Simulation summary

tetragonal TaRb2FrTe4 (I-42m), ordered variant in I222 | DFT-PBEsol | computed E_gap 1.3 eV